trigonal Bi1 O6 Sr1 Ta1 (P$\bar{3}$1c, trigonal); r²SCAN; convex hull distance ΔE$_{hull}$ 80 meV/atom; cohesive energy E$_{c}$ 5.56 eV/atom; density 6.92 g/cm^3; formation energy with SOC -2.278 eV/atom